At the rMS-RPBEl level, Ge substituting for Si in HfTa2WSi2 in Fmm2 (1 in 12) shows a density of states within about 0.4 eV of the Fermi energy of 0.596 states/eV per atom.